Computed values

[DFT-PBEsol] monoclinic barium iridate (C2/m, No. 12), Cu-for-Ir substitution (site 2 of 4), 1 in 6 (remark: doubtful): substitution energy = 0.33 eV